[optPBE-vdW] InGaAl6Sb8 [Cm, No. 8]: directionally averaged hole effective mass (harmonic mean) = 0.157 mₑ
[SCAN+rVV10] FePt4Zn [P4/mmm], -4.5% biaxial strain in the (001) plane: electronic DOS in a window of about ±0.2 eV centered on the Fermi energy = 0.489 states/eV per atom, spin polarization near the Fermi level = -18.69 %, maximum local spin moment = 3.182 Bohr magnetons, E(ε) − E(0) = 74.74 meV/atom, average of the two in-plane principal stresses (tension taken as positive) = -21.27 GPa
[HSE06+D3] Hf2TiSe6 [C2/m, No. 12], -0.5% uniaxial strain along [010]: calculated minimum vertical band gap = 0.722 eV, E(ε) − E(0) = 0.257 meV/atom, σ (uniaxial, tension positive) = -0.611 GPa
[GLLB-SC] Pb2Mg2SSe3 [P4mm, No. 99]: effective mass of electrons = 0.44 mₑ